Task: estimate the SevenNet-0 (machine-learned potential) result for hexagonal CaCo3CuB [P6/mmm, No. 191].
Answer: atomic volume 13 Å^3/atom

Q: What does DFT-PBEsol give for orthorhombic PdNi3 [Imm2, No. 44] (non-spin-polarized) (remark: doubtful)?
A: The N(E) within ~0.4 eV of E_F is 2.465 states/eV per atom and the E − E(FM start) is 62.25 meV per Ni atom.